Simulation summary

- an O vacancy with added F near the interface of amorphous HfO2 on amorphous SiO2, 2.7 Å into the amorphous HfO2 from interface 1: r2SCAN (remark: one site in one model; a metastable level in HSE06; the glass itself may hold the carrier; the same calculation in HSE06 missed its lab check) transition level above valence band of amorphous HfO2 (+1/0) 4.03 eV
- interstitial O near the interface of amorphous HfO2 on amorphous Al2O3, 5.1 Å into the amorphous Al2O3 from interface 2, bonded to 2 O at charge +2, bonded to 3 Al at charge -2: r2SCAN (remark: one site in one model; one charge is only metastable; the glass itself may hold the carrier; its depth differs with its charge; the same calculation in HSE06 missed its lab check) transition level above valence band of amorphous HfO2 (+2/+1) 0.17 eV
- near-interface arsenic vacancy in the HfO2/In-terminated InAs(001) stack, 8.1 Å from interface 1 toward the InAs bulk, top cation-terminated (001) InAs/HfO2 boundary, bonds to 4 In: HSE06 (remark: one site in one model; one charge is only metastable; this method missed its lab check) transition level above valence band of amorphous HfO2 (+2/+1) 2.34 eV, transition level below conduction band of amorphous HfO2 (+2/+1) 3.21 eV, transition level above valence band of InAs (+1/0) 0.76 eV, transition level below conduction band of InAs (+1/0) -0.51 eV, transition level above valence band of amorphous HfO2 (+1/0) 3.32 eV, transition level below conduction band of amorphous HfO2 (+1/0) 2.24 eV